Crystal & Space group & System & Theory & Total magnetic moment per atom [μB/atom] \\
\hline
Mn3AuN & P-4m2, #115 & (110) biaxial strain, ε_∥ = +3%, ε_⊥ = 0 & r2SCAN meta-GGA & 0.00 \\